Computed values

hexagonal TiW2S6 (P-6m2, hexagonal) was studied in r2SCAN+rVV10, where its theoretical bandgap equals 0.0 eV.
orthorhombic AlMn2TaB4 (Pmmm, orthorhombic) was studied in r²SCAN, where its theoretical bandgap equals 0.0 eV.
Within PBEsol+DMFT, tetragonal Zn12MoCr2 (I4/m, tetragonal) is found to have a theoretical bandgap of 0.0 eV.
Within r²SCAN, RbVBr3 (P63/mmc) is found to have a theoretical bandgap of 1.6 eV.
Within r²SCAN, hexagonal In5FeY3 (P-62m, hexagonal) (remark: not the ground state) is found to have a theoretical bandgap of 0.0 eV.
Within PBEsol, rhombohedral Ni3CoGeSi3 (R3, rhombohedral) (-1.5% biaxial strain in the (0001) plane) is found to have a theoretical bandgap of 0.0 eV.
Within HISS+SOC, orthorhombic AgTeS2 (Pmn21, orthorhombic) (+1% biaxial strain in the (010) plane) is found to have a theoretical bandgap of 0.0 eV.
orthorhombic Pb3Se4 (Pbam, orthorhombic) was studied in HSE06, where its theoretical bandgap equals 0.0 eV.